Calculated properties

| compound | space group | case | method | remark | highest optical phonon frequency at Γ [1/cm] |
|---|---|---|---|---|---|
| Cu9Pd2Pt | P4/mmm | - | PET-OMat-S (machine-learned potential) | without LO-TO splitting | 231 |
| ordered Au3In0.5Al0.5 | P4/mmm | keeping the Pt6InAl lattice | MACE-MPA-0 (machine-learned potential) | without LO-TO splitting | 263 |
| La2LuO9Y3 | P3m1 | - | SevenNet-l3i5 (machine-learned potential) | without LO-TO splitting | 579 |
| CoNb4NiW2 | R-3m | - | DFT (PBEsol) | without LO-TO splitting | 213 |
| HfN3Ti2 | C2/m | - | PET-OMat-S (machine-learned potential) | without LO-TO splitting | 599 |
| uranium trialuminide | Pm-3m | uniaxial strain ε = +2.25% along [001] | DFT-LDA | not the ground state; without LO-TO splitting | 291 |
| BBr4Na | Cmcm | - | PET-MAD-S 1.6 (machine-learned potential) | without LO-TO splitting | 597 |
| AgMgZr | P4/nmm | - | EAM (force field) | doubtful: it relaxed to a cell whose proportions differ from the given one's by over 8%; without LO-TO splitting | 255 |
| Al2MgY3 | P4/mmm | - | hybrid DFT (HSE06) | without LO-TO splitting | 235 |
| Cu3NiTi4 | Pmm2 | - | PET-OMat-S (machine-learned potential) | without LO-TO splitting | 310 |
| Cr8Ru | I4/mmm | - | MACE-MPA-0 (machine-learned potential) | without LO-TO splitting | 293 |
| C6H7NO3 | P2_1/m | 3 GPa | PET-OMAD-S+D3(BJ) (machine-learned potential) | without LO-TO splitting | 3159 |
| Pd2Ni2GeTi | P4mm | - | PET-OMat-S (machine-learned potential) | without LO-TO splitting | 286 |
| IO4Sb2Yb | P4/mmm | - | DFT (PBEsol) | without LO-TO splitting | 502 |
| CuLiPRb | P2_1/m | - | PET-OMat-S (machine-learned potential) | without LO-TO splitting | 370 |
| BiPdRh | P4/nmm | - | HISS | without LO-TO splitting | 229 |
| Ba2N4Sc | I4/mmm | - | SevenNet-l3i5 (machine-learned potential) | without LO-TO splitting | 498 |
| CoIr4Ru3 | Amm2 | - | SevenNet-l3i5 (machine-learned potential) | without LO-TO splitting | 222 |
| ordered Sr2Sn0.5Ge0.5O4 | Cmmm | - | MACE-MPA-0 (machine-learned potential) | without LO-TO splitting | 732 |
| BiC2Pb3Y8 | Amm2 | - | PET-OMat-S (machine-learned potential) | without LO-TO splitting | 515 |
| Nb3Pt2W3 | Pmm2 | - | PET-OMat-S (machine-learned potential) | without LO-TO splitting | 331 |
| Ni2WZn3 | P4/mmm | - | DFT (PBEsol) | without LO-TO splitting | 264 |
| Pd6AuCu2Sn3 | Pmmm | - | DFT (PBEsol) | without LO-TO splitting | 203 |
| ordered HgTe0.5S0.5 | P4/mmm | - | PET-OMat-S (machine-learned potential) | without LO-TO splitting | 154 |
| AgCoMo2 | Pmm2 | - | SevenNet-l3i5 (machine-learned potential) | without LO-TO splitting | 229 |
| Cl2HgKNO3 | P6_3/mmc | - | SevenNet-l3i5 (machine-learned potential) | without LO-TO splitting | 1285 |
| BaCaInO6Ru | F-43m | - | SevenNet-l3i5 (machine-learned potential) | not the ground state; without LO-TO splitting | 777 |
| Ga6S2Se3 | R-3m | - | PET-OMat-S (machine-learned potential) | without LO-TO splitting | 196 |
| LaGa2 | P6/mmm | -3.6% biaxial strain in the (11-20) plane | PET-MAD-S 1.6 (machine-learned potential) | without LO-TO splitting | 244 |
| AuNaS2 | C2/m | - | MACE-MPA-0 (machine-learned potential) | without LO-TO splitting | 308 |
| ordered Ti0.5Zr0.5WC2 | P2/m | - | PET-OMAD-S (machine-learned potential) | without LO-TO splitting | 747 |
| ClNaO2 | Cmcm | - | DFT-LDA | without LO-TO splitting | 791 |